Simulation summary

hafnium iridium germanide HfIrGe (P63mc), (10-10) slab, thickness t = 11.0 Å by r²SCAN+SOC (remark: doubtful: the cells may differ in a second way, such as a distortion that only some of them made, so their differences needn't come from the stated change) -> DOS within ~0.2 eV of E_F 0.581 states/eV per atom
Co2Pt3 intermetallic (I4/mmm) by HSE12s -> DOS within ~0.2 eV of E_F 0.295 states/eV per atom, degree of spin polarisation around E_F -18.34 %, maximum local spin moment 2.561 Bohr magnetons
Co2AsTe2 (P63/mmc), sheet, 1 layer by r²SCAN+D3(BJ) -> DOS within ~0.2 eV of E_F 0.445 states/eV per atom
lanthanum ruthenium silicide LaRuSi2 (P21/m), (010) slab, thickness t = 10.2 Å by PBEsol -> DOS within ~0.2 eV of E_F 0.528 states/eV per atom
MgScNi intermetallic (Cmcm), (001) slab, thickness t = 3.8 Å by mBEEF -> DOS within ~0.2 eV of E_F 0.853 states/eV per atom
La3RuIn, (10-10) film, about 13 Å thick (on the ordered crystal's own axes) by r²SCAN -> DOS within ~0.2 eV of E_F 0.724 states/eV per atom
La4PdNi intermetallic (P4/mcc), (101) slab, thickness t = 9.5 Å by HSE06 -> DOS within ~0.2 eV of E_F 0.925 states/eV per atom
Ca2Pd2Bi (P4/mbm), (100) surface, 11.6 Å film by LDA (VWN) (remark: doubtful) -> DOS within ~0.2 eV of E_F 0.432 states/eV per atom
TaNb2W3 intermetallic (P4/mmm) by r²SCAN -> DOS within ~0.2 eV of E_F 0.698 states/eV per atom
tantalum manganese germanide TaMn2Ge (Fm-3m), (110) slab, thickness t = 8.3 Å by r²SCAN -> DOS within ~0.2 eV of E_F 0.506 states/eV per atom, degree of spin polarisation around E_F -4.08 %, maximum local spin moment 3.663 Bohr magnetons
La3Cu2Zn intermetallic (P4/mmm) by r²SCAN+D4+SOC -> DOS within ~0.2 eV of E_F 0.876 states/eV per atom
PdNi5 intermetallic (P-3m1), (10-10) slab, thickness t = 11.0 Å by r²SCAN -> DOS within ~0.2 eV of E_F 0.997 states/eV per atom, degree of spin polarisation around E_F -70.37 %, maximum local spin moment 1.005 Bohr magnetons
TiPd2 (I4/mmm), (001) surface, 8.6 Å film by BEEF-vdW -> DOS within ~0.2 eV of E_F 0.971 states/eV per atom
tantalum niobium silicide TaNb4Si3 (I4/mcm), (101) slab, thickness t = 9.0 Å by BEEF-vdW -> DOS within ~0.2 eV of E_F 0.647 states/eV per atom
YHf2Rh3 intermetallic (P4/mmm) by vdW-DF3-opt1 -> DOS within ~0.2 eV of E_F 0.798 states/eV per atom
ordered SrMg0.5Zn0.5, (110) thin film, slab thickness of about 14 Å, indexed in the ordered cell, Zn atoms nearest the surface replaced with Hg by PBEsol -> DOS within ~0.2 eV of E_F 0.828 states/eV per atom
WNi3 (I4/mmm), (100) surface, 5.3 Å film by mBEEF -> DOS within ~0.2 eV of E_F 1.057 states/eV per atom
Sr2InSn intermetallic (P21/m) by PBEsol -> DOS within ~0.2 eV of E_F 0.582 states/eV per atom, Voigt–Reuss–Hill shear modulus 21.98 GPa, Hill Young's modulus E_H 54.07 GPa, ν (Hill average) 0.230, polycrystalline P-wave velocity 3.559 km/s, polycrystalline shear wave velocity 2.108 km/s
zirconium niobium carbide ZrNb2C2 (Immm), (100) slab, thickness t = 9.7 Å by r²SCAN+SOC -> DOS within ~0.2 eV of E_F 0.406 states/eV per atom
Zr4SnC2Sb (P-6m2), (11-20) surface, 8.4 Å film by MS0 -> DOS within ~0.2 eV of E_F 0.433 states/eV per atom
zirconium niobium antimonide ZrNbSb (Pnma), (100) slab, thickness t = 7.3 Å by r²SCAN -> DOS within ~0.2 eV of E_F 0.764 states/eV per atom
As1 Ta1 Te1 (Immm) by HSE06 -> DOS within ~0.2 eV of E_F 0.364 states/eV per atom
V5Cr4Ni intermetallic (P4/mmm), (101) slab, thickness t = 11.3 Å by LDA -> DOS within ~0.2 eV of E_F 1.104 states/eV per atom
TaRh2 intermetallic (I41/amd), (001) slab, thickness t = 17.9 Å by r²SCAN+SOC -> DOS within ~0.2 eV of E_F 0.520 states/eV per atom
Mg2InN (R-3m), (11-20) surface, 9.6 Å film by optB88-vdW -> DOS within ~0.2 eV of E_F 0.281 states/eV per atom
MnPt2Al intermetallic (P4/mmm) by HSE06 (remark: not the ground state) -> DOS within ~0.2 eV of E_F 0.199 states/eV per atom, degree of spin polarisation around E_F 3.84 %, maximum local spin moment 4.342 Bohr magnetons
SrZn2Sn2 intermetallic (P21/m) by LDA -> DOS within ~0.2 eV of E_F 0.255 states/eV per atom
yttrium manganese aluminum germanide Y3MnAl3Ge2 (P-62m), (10-10) slab, thickness t = 6.0 Å by PBEsol (remark: not the ground state) -> DOS within ~0.2 eV of E_F 0.811 states/eV per atom, degree of spin polarisation around E_F -42.28 %, maximum local spin moment 2.520 Bohr magnetons
calcium rhodium silicide CaRhSi (P4/nmm), (100) slab, thickness t = 6.1 Å by mBEEF (remark: doubtful) -> DOS within ~0.2 eV of E_F 0.634 states/eV per atom
Sc3RhCu2 intermetallic (P-3m1), (10-10) slab, thickness t = 11.8 Å by PBEsol -> DOS within ~0.2 eV of E_F 0.753 states/eV per atom
radium nitride RaN2 (C2/c), (010) slab, thickness t = 6.7 Å by r²SCAN -> DOS within ~0.2 eV of E_F 0.655 states/eV per atom
zirconium niobium nitride Zr3NbN3 (Cmcm), (001) slab, thickness t = 6.9 Å by r²SCAN+SOC -> DOS within ~0.2 eV of E_F 0.543 states/eV per atom